Simulation summary

| Formula | Symmetry | Case | Method | Remark | top zone-centre optical mode [1/cm] |
|---|---|---|---|---|---|
| CuSbOS | R3m | at 4 GPa | SevenNet-0 (machine-learned potential) | without LO-TO splitting | 272 |
| hcp elemental lithium | P63/mmc, hexagonal | uniaxial strain ∥ [11-20]: -1% | PET-MAD-S 1.6 (machine-learned potential) | without LO-TO splitting | 304 |
| Cu2CdPb | Fm-3m | - | DFT (PBEsol) | without LO-TO splitting | 116 |
| IrSi (iridium monosilicide) | P213, cubic | uniaxial strain ∥ [001]: +1% | DFT (PBEsol) | without LO-TO splitting | 361 |